{"formula": "reaction Ru(EtCp)(dmpd)* + O* → Ru(CH3C(CH)CHC(CH2)CH3)(EtCp)* + OH* on Ru(0001)", "case": "dmpd: 2,4-dimethylpentadienyl", "xc": "optB88-vdW//rev-vdW-DF2", "remark": "the same calculation in rev-vdW-DF2 missed its lab check; an adsorbed state has a lower form, perhaps behind a barrier", "ΔE‡ from the separately adsorbed reactants [eV]": 1.10}
{"formula": "reaction Mo(N(CH3)2)2* + H* → Mo(N(CH3)2)* + HN(CH3)2* on Mo(110)", "xc": "RPBE//rev-vdW-DF2", "remark": "the saddle is only one stage's, and another may be higher; DFT didn't follow the whole path", "ΔE‡ from the separately adsorbed reactants [eV]": 1.55}